Calculations on the ligand transfer F* + Sn(acac)2 → acac* + SnF(acac), which hands acac to a top Al atom (originally bonded to 2 O and 2 F) on amorphous Al2O3 with 7.2 F per nm² (1.11 nm² cell) with r2SCAN+rVV10 (remark: one patch of a glass that a learned potential made; the surface is metastable, as it has a lower form) yield a Bader charge of the reacting Al atom at the transition state of 2.61 e, a Bader charge of the reacting F atom at the transition state of -0.86 e and a Bader charge of the reacting Sn atom at the transition state of 1.50 e.